When Hf2TiTaN (P4/mmm) is calculated with r²SCAN, the electrons per atom (filled shells, Hf 5d) is 2.9, the band centre from the Fermi level (filled shells, Hf 5d) is -2.07 eV, the electrons per atom (filled shells, Ti 3d) is 2.6, the band centre from the Fermi level (filled shells, Ti 3d) is -1.89 eV, the electrons per atom (filled shells, Ta 5d) is 4.0 and the band centre from the Fermi level (filled shells, Ta 5d) is -1.30 eV.

When TlF3 (Im-3) is calculated with r²SCAN, the electrons per atom (filled shells, Tl 6s) is 0.6, the band centre from the valence band top (filled shells, Tl 6s) is -4.64 eV, the electrons per atom (filled shells, Tl 6p) is 0.5, the band centre from the valence band top (filled shells, Tl 6p) is -2.32 eV, the electrons per atom (filled shells, F 2p) is 5.6 and the band centre from the valence band top (filled shells, F 2p) is -1.48 eV.

We ran r²SCAN on Co2FeGa (P4/mmm) and found that its electrons per atom (filled shells, Ga 4p) is 2.6 and its band centre from the Fermi level (filled shells, Ga 4p) is -4.51 eV.

When Y4Ni2In5 (P2/m) is calculated with r²SCAN, the electrons per atom (filled shells, Y 4d) is 2.2, the band centre from the Fermi level (filled shells, Y 4d) is -2.05 eV, the electrons per atom (filled shells, Ni 3d) is 8.9, the band centre from the Fermi level (filled shells, Ni 3d) is -1.87 eV, the electrons per atom (filled shells, In 5s) is 1.1 and the band centre from the Fermi level (filled shells, In 5s) is -5.61 eV.

We ran r²SCAN on La6Ni2Al (Immm) and found that its electrons per atom (filled shells, Al 3p) is 2.1 and its band centre from the Fermi level (filled shells, Al 3p) is -1.47 eV.

When CsK2TiF6 (P2_1/c) is calculated with r2SCAN+U, the electrons per atom (filled shells, F 2p) is 5.7 and the band centre from the valence band top (filled shells, F 2p) is -5.49 eV.

When ScHfNi2Sb2 (I-42d) is calculated with r²SCAN, the electrons per atom (filled shells, Sc 3d) is 2.0, the band centre from the Fermi level (filled shells, Sc 3d) is -3.11 eV, the electrons per atom (filled shells, Hf 5d) is 3.2, the band centre from the Fermi level (filled shells, Hf 5d) is -3.63 eV, the electrons per atom (filled shells, Ni 3d) is 8.9 and the band centre from the Fermi level (filled shells, Ni 3d) is -3.14 eV.

When Ni9GaSn2 (P4/mmm) is calculated with r²SCAN, the electrons per atom (filled shells, Ni 3d) is 8.9, the band centre from the Fermi level (filled shells, Ni 3d) is -1.83 eV, the electrons per atom (filled shells, Ga 4s) is 1.3, the band centre from the Fermi level (filled shells, Ga 4s) is -7.34 eV, the electrons per atom (filled shells, Ga 4p) is 2.5 and the band centre from the Fermi level (filled shells, Ga 4p) is -4.29 eV.